Computed values

- Sr$_2$ZrGeO$_6$ (space group Fm-3m, cubic): DFT (r2SCAN) highest O NQR frequency 0.977 MHz
- Cu3Ni4ZrO12 (space group Im-3): r2SCAN+U highest O NQR frequency 1.81 MHz
- Fr2MnBr6 (space group Fm-3m): r2SCAN+U+rVV10 highest Br NQR frequency 159 MHz
- Ba$_2$YRhO$_6$ (barium yttrium rhodium oxide) (space group Fm-3m, cubic): DFT (r2SCAN) highest O NQR frequency 1.27 MHz
- Y$_5$Al$_2$Sb (yttrium aluminum antimonide) (space group I4/mcm, tetragonal): DFT (r2SCAN) highest Sb NQR frequency 5.62 MHz
- SrAg$_3$Co$_4$O$_{12}$ (strontium silver cobalt oxide) (space group Im-3, cubic): r2SCAN+U highest Co NQR frequency 22.8 MHz, principal component of the electric field gradient at the oxygen site -13.5 ×10²¹ V/m², (V$_{xx}$ − V$_{yy}$)/V$_{zz}$ at the O site 0.13, O quadrupolar coupling magnitude 8.37 MHz, highest O NQR frequency 2.50 MHz
- double perovskite Ca$_2$TiSiO$_6$: DFT (r2SCAN) highest O NQR frequency 0.923 MHz
- intermetallic NbAgGa$_2$ (space group P4/mmm, tetragonal): DFT (r2SCAN) highest Ga NQR frequency 20.0 MHz